When an In atom (bonded to 6 O; 3.61 Å from the defect) at an O vacancy (charge +2; the missing O was bonded to 2 In, 1 Ga and 1 Zn; nearest metals In at 2.3 Å, In at 2.3 Å, Ga at 2.3 Å, Zn at 2.4 Å and Ga at 3.6 Å) in amorphous In-Ga-Zn oxide (In:Ga:Zn = 3:2:1) is calculated with HSE06 on r²SCAN geometries (remark: such values missed their lab check, which had only other elements; a learned potential made the glass; includes a lasting rearrangement of the glass), the ¹¹⁵In NMR quadrupolar coupling parameter C_Q is 226 MHz.

When the conversion of CuCl(g) and GeH3(g) into Cu(g) and GeH3Cl(g) via abstraction is calculated with CCSD(T)//ωB97X-D3(BJ) (remark: the same calculation in ωB97M-V missed its lab check on transition metals' reaction enthalpies), the 298 K reaction enthalpy is -38.9 kJ/mol.

When a substrate-free (100) film of beta-Ga2O3 (C2/m) made up of 6 cationic layers (indexed on a 12.2 × 3.0 × 5.8 Å cell, 2×1 cell, bare, doped with 1 Al for Ga per 35 Å² cell, dopants in the middle layers) is calculated with PBEsol on r²SCAN+rVV10 geometries (remark: not checked against measurements), the solution energy (taking up corundum and giving off β-Ga2O3) is 0.053 eV per Al and the absolute difference in vacuum-level step between the doped and undoped films is 0.10 eV.

When vacancy-mediated bismuth diffusion in Au (space group Fm-3m, #225) (on Au's site, paired with a vacancy of Au) is calculated with r²SCAN (remark: this method missed its lab check on differences between solutes), the Ea for diffusion, equilibrium cv is 0.67 eV and the activation energy of diffusion at a fixed vacancy concentration is 0.24 eV.

When an adatom of Ni on the Se face on free-standing monolayer MoSSe (Janus 2H) is calculated with HSE06 (remark: not checked against measurements), the binding energy of the free neutral atom to the sheet (positive if bound) is 1.43 eV.

When the etch step (*Ge)(*Si)(*SiCl)GeCl + Cl(g) → (*Ge)(*SiCl)GeCl2 + *Si• (Cl• breaking the Ge-Si back bond, from the Ge side) on Si0.5Ge0.5(100) (2×1) reconstruction with one Cl on each atom of the dimers (at a site where one Ge atom starts bonded to Cl at 2.16, Si at 2.41, Si at 2.47, Ge at 2.44 Å, 1.22 nm² cell) is calculated with rev-vdW-DF2//r²SCAN+rVV10 (remark: r2SCAN+rVV10 missed its lab check on barriers; its electronic state is in doubt; one random arrangement of the alloy; other bonds change too; semilocal DFT tends to lower or remove radicals' barriers; the saddle may be that of another motion), the ETS − E_intermediate is 0.29 eV, the activation energy of the reverse reaction, measured from an intermediate is 1.31 eV and the overall activation energy, taken as the largest climb from any state to a later one is 0.29 eV.

When solid Ga2(tmeda)(Me)6 (molecular crystal, space group P21/c, 2 formula units per primitive cell) is calculated with PBE0-D4//rev-vdW-DF2 (remark: the same calculation in rev-vdW-DF2 missed its lab check on differences between like compounds; melting and decomposition are ignored; this method overstates metal-organics' vapor pressures, on average over tenfold; a very soft mode may overstate the entropy and pressure), the log10 of the vapor pressure in Pa at 25 °C is -0.7 and the log10 of the vapor pressure in Pa at 50 °C is 0.7.

We ran r²SCAN on a Ga atom (bonded to 4 O; 2.66 Å from the defect) at interstitial H (charge -1; as a hydroxyl; nearest metals Ga at 2.3 Å, Zn at 2.4 Å, Ga at 2.6 Å, Ga at 2.7 Å and Zn at 2.8 Å) in non-crystalline Ga-Zn oxide of metal composition Ga:Zn = 1:2 (remark: such values missed their lab check; a learned potential made the glass; it may ionize in a larger cell; metals trap two of the electrons, and in HSE06 such forms are almost never as stable as charge +1) and found that its nuclear quadrupole coupling constant C_Q of ⁷¹Ga is -20.1 MHz and its asymmetry parameter η of the electric field gradient tensor is 0.59.

When an adatom of Pt on free-standing monolayer 1T-HfSe2 is calculated with rev-vdW-DF2 (remark: depends on the cell's size; such values missed their lab check), the (2+/+) thermodynamic transition level above the valence band edge is -0.38 eV, the (2+/+) thermodynamic transition level below the conduction band edge is 0.95 eV, the charge-state transition energy E(+2/+1) on the absolute vacuum scale is -6.07 eV, the (+/0) thermodynamic transition level above the valence band edge is -0.58 eV, the donor ionization energy (+/0) is 1.14 eV and the charge-state transition energy E(+1/0) on the absolute vacuum scale is -6.27 eV.

We ran HSE06 ΔSCF on r²SCAN+rVV10 geometries on a surface Hf atom (bonded to 6 O, and to N of the adsorbate; 1.8 Å below the adsorbate-free surface's top heavy atom) beside intact adsorbed HNEtMe on hydroxyl-covered monoclinic HfO2(-111) with OH densities of 2.3 nm⁻² (terminal) and 2.3 nm⁻² (bridging) (coverage 0.76 per nm²) (remark: its lab check passed, but had no case like this; its calibration, in a metal, may not carry over; less sure for a transition metal in a compound) and found that its BE(Hf 4f7/2) relative to E_vac of the surface prior to adsorption (single-line experimental calibration) is 21.46 eV.

We ran r²SCAN on wurtzite CdS (P63mc) with Al on 6.25% of the Cd sites (1.2×10²¹ cm⁻³) (periodic array of neutral dopants, at the undoped r2SCAN+rVV10 lattice, no spin-orbit coupling) (remark: not checked against measurements) and found that its change in energy with doping of the lowest level arising from valence band edge splitting is -0.552 eV, its spectral weight of the lowest sublevel of the split valence band edge is 8 %, its doping-induced shift of the second-lowest sublevel of the split valence band edge is -0.062 eV and its spectral weight of the second-lowest sublevel of the split valence band edge is 80 %.

When an intermediate of the gas-phase ligand exchange Nb((CH3)3CN)(N(CH3)2)3 + Al(CH3)2Cl → Nb((CH3)3CN)(N(CH3)2)2Cl + Al(N(CH3)2)(CH3)2 (singlet, with both the old and the new bonds) is calculated with ωB97M-V//ωB97X-D3(BJ) (remark: not checked against measurements), the enthalpy at 298 K with respect to the infinitely separated reactants is -154.1 kJ/mol.

When the aqueous-phase conversion of [Ge(C2H3O2)(OH)4]⁻ to [Ge(C2H3O2)2(OH)3]⁻ by C2H4O2 with release of H2O (ligand, in any protonation state: acetate) is calculated with ωB97M-V/SMD//B3LYP-D4 with no outer waters (remark: not checked against measurements, and ωB97M-V/SMD's mean absolute error on binding constants is 9.3 log units), the base-10 logarithm of the equilibrium constant at 25 °C is -0.3 and the standard molar Gibbs energy of reaction at 25 °C is 1.7 kJ/mol.

When a Si dangling bond (backed by three C) with added NH2 near the interface of SiO2 on the polar faces of 4H-SiC (model 3) (0.7 Å into the 4H-SiC from interface 1, the Si face, (0001), of 4H-SiC against SiO2) is calculated with HISS (remark: one site in one model; the site was built around H, so may be tight; a lower structure may be missing; its depth differs with its charge; not checked against measurements), the binding energy of NH2 at the defect relative to a free NH2 radical (positive if bound), same charge 0 before and after is 4.52 eV, the binding energy (positive if bound) relative to a free NH2 radical (Fermi level at the VBM of 4H-SiC) is 2.70 eV, the binding energy (positive if bound) relative to a free NH2 radical (Fermi level at mid-gap of 4H-SiC) is 4.52 eV and the binding energy (positive if bound) relative to a free NH2 radical (Fermi level at the CBM of 4H-SiC) is 4.16 eV.

We ran r²SCAN on Pd (space group Fm-3m) (in shear on (111) along [-1-12], other stresses relaxed) (remark: a lower, probably false magnetic state was set aside; past the first instability in r2SCAN) and found that its minimum phonon frequency over q-points commensurate with a small supercell at a shear strain of 10.5% (excluding acoustic modes at Γ, imaginary given as negative) is 2.27 THz, its minimum phonon frequency over q-points commensurate with a small supercell at a shear strain of 14% (excluding acoustic modes at Γ, imaginary given as negative) is 1.81 THz, its minimum phonon frequency over q-points commensurate with a small supercell at a shear strain of 17.5% (excluding acoustic modes at Γ, imaginary given as negative) is 1.20 THz and its minimum phonon frequency over q-points commensurate with a small supercell at a shear strain of 22.8% (excluding acoustic modes at Γ, imaginary given as negative) is -0.73 THz.

We ran HSE06 on r²SCAN geometries on a Zn atom (bonded to 4 O; 3.79 Å from the defect) at an O vacancy holding one H (charge +1; as H on metal; the missing O was bonded to 2 In and 1 Zn; nearest metals Zn at 1.8 Å, In at 2.1 Å, In at 2.6 Å, In at 3.7 Å and Zn at 3.8 Å) in amorphous In-Zn oxide (In:Zn = 2:1) (remark: such values missed their lab check; a learned potential made the glass; includes a lasting rearrangement of the glass) and found that its zinc-67 quadrupolar coupling C_Q is 37.8 MHz.

We ran r²SCAN on an O atom (bonded to 2 In, 1 Ga and 1 Zn; to 2 In and 1 Ga without the defect; 3.23 Å from the defect) at an O vacancy (charge +2; the missing O was bonded to 2 In and 1 Ga; nearest metals In at 2.0 Å, Ga at 2.1 Å, Ga at 2.5 Å, In at 2.7 Å and Ga at 3.3 Å) in amorphous phase of InGaZnO4 (3 K/ps quench) (remark: such values missed their lab check; a learned potential made the glass) and found that its electric quadrupole coupling constant C_Q of the O-17 nucleus is -2.48 MHz and its asymmetry parameter η of the electric field gradient tensor is 0.61.

When the recoil ejection of Br from the surface of clean Ge(100)-p(2×2) (buckled dimers) + 3.1 HBr/nm² (kick along the outward normal to the Br atom, which has 1 Br-Ge bond to the surface and is outermost, 1.28 nm² cell at 0 K) is calculated with PBEsol on r²SCAN geometries (remark: the same calculation in r2SCAN missed its lab check on differences between elements' cohesive energies), the ΔE for removal of neutral Br to infinity (all atoms frozen) is 3.45 eV.

When an O atom (neighbours Ga at 1.93 Å (which has 4 O), In at 2.17 Å (5 O), In at 2.25 Å (5 O), In at 2.37 Å (6 O)) in non-crystalline In-Ga oxide of metal composition In:Ga = 1:2 (defect-free, quenched sample 4, 1 eV broadening, energy scale calibrated to ZnO's measured peak) is calculated with r²SCAN with a full core hole (remark: not checked against measurements; a learned potential made the glass), the O K-edge absorption cross section at the 1st of 3 peaks is 1.41 Mb, the maximum cross-section σ_max of O K-edge absorption peak 2 of 3 is 0.92 Mb and the oxygen K-edge X-ray absorption cross section at peak 3 of 3 is 0.86 Mb.

When the reaction Ru(CH3)Cp(CO)2* → RuCp(CO)2* + CH3* on Ru(0001) precovered with 10.1 O per nm² (1.59 nm² cell) is calculated with RPBE//rev-vdW-DF2 (remark: it binds differently on the clean surface; the top lies below the separated reactants or products), the coverage-induced shift of the transition-state energy from its clean-surface value, both relative to the gas phase is 1.42 eV.

We ran HSE06 on Hf-on-Si substitution near the interface between an orthorhombic Hf0.5Zr0.5O2(100) overlayer and amorphous SiO2 (1.2 Å into the amorphous SiO2 from interface 2, at a site bonded to 4 O) (remark: one site in one model; a metastable level; its rebonding leaves an atom further out short of a bond; involves a charge at which the stack's own anions bond to each other; this method missed its lab check; includes rebonding) and found that its mass-weighted distortion ΔQ (+2/+1) is 9.6 amu^½ Å.

We ran PW6B95-D3(BJ)//ωB97X-D3(BJ) on gas-phase NH3 activation by IrH(PF3)3 through oxidative addition to yield IrH2(NH2)(PF3)3 (remark: the same calculation in ωB97M-V missed its lab check on transition metals' reaction enthalpies; a species has a lower, rearranged form; strong spin-orbit coupling is left out; the path may end in a higher isomer of the product; a species is a high-lying triplet, not what would really form) and found that its 298 K reaction enthalpy is 233.8 kJ/mol.

When an H atom (neighbours In at 2.01 Å (which has 4 O), In at 2.06 Å (5 O); nearest O at 2.57 and 2.58 Å) at an O vacancy holding one H (charge -1; as H on metal; the missing O was bonded to 3 In; nearest metals In at 1.7 Å, In at 2.0 Å, In at 2.3 Å, In at 2.9 Å and Zn at 3.4 Å) in non-crystalline In-Zn oxide of metal composition In:Zn = 5:1 is calculated with LAK on r²SCAN geometries (remark: such values missed their lab check, which had only other elements; a learned potential made the glass; the structure isn't a minimum in HSE06; it may ionize in a larger cell; metals trap two of the electrons, and in HSE06 such forms are almost never as stable as charge +1), the ²H quadrupole coupling constant C_Q is 0.024 MHz and the asymmetry parameter η of the electric field gradient tensor is 0.76.

When a ruthenium substitutional on germanium in tetragonal GeO2 is calculated with DD-RSH-CAM (remark: a charge may not be stable; a further charge may be stable), the most positive thermodynamically stable charge state is 2 e.